monoclinic HfO2 [P21/c], N on O's site next to Y on Hf's site, charge +3, spin 1/2, on the O site with 3 Hf at a mean 2.08 Å, about C1 symmetry, nucleus: O with 4 Hf at 2.12 to 2.26 Å, 2.53 Å from the atom with the most spin
functional: PBEsol on HSE06 geometries
¹⁷O hyperfine coupling (A$_{xx}$ + A$_{yy}$ + A$_{zz}$)/3: -9.14 MHz
axial component of the ¹⁷O hyperfine tensor, (A∥ − A$_{iso}$)/2: -3.65 MHz
¹⁷O quadrupole coupling constant: -0.92 MHz
N↑ − N↓ in the atom's Voronoi cell: 0.022 electrons